Calculated properties

At the r2SCAN level, BaSr2Cd6N6 in P-31m shows an E_mix (ref. SrCd2N2 and BaCd2N2, both P-3m1) of 9.059 meV per atom.